Computed values

formula, symmetry, case, functional, result
MoZrGeSi3, "Amm2, #38", uniaxially strained by -1.5% along [100], DFT (PBEsol), "density of states within about 0.2 eV of the Fermi level 0.394 states/eV per atom; energy relative to the unstrained cell 3.363 meV/atom; uniaxial stress, positive in tension -4.630 GPa"
Hf2ZrVN4, Cmmm, -, DFT (PBEsol), density of states within about 0.2 eV of the Fermi level 0.388 states/eV per atom; spin polarisation near the Fermi level 6.30 %; largest spin moment on one atom 0.885 μB